Simulation summary

Within the study of adsorption in BEEF-vdW (on RPBE's structures), the (010) surface of Hf2NiSi2 (C2/m) (slab: large) is found to have a BEEF-vdW ensemble spread of the C* binding energy of 0.27 eV, a BEEF-vdW ensemble spread of the O* binding energy of 0.32 eV and a BEEF-vdW error estimate for the adsorption energy of carbon relative to that of oxygen of 0.32 eV.
Within the study of adsorption in BEEF-vdW (on RPBE's structures), the tetragonal Pd₆MgSb(201) surface (P4/mmm) is found to have a BEEF-vdW ensemble spread of the C* binding energy of 0.44 eV, a standard deviation σ_BEEF of the binding energy of adsorbed CH₃ of 0.18 eV and a standard deviation of E_ads(C) − E_ads(CH₃) over the BEEF-vdW ensemble of 0.41 eV.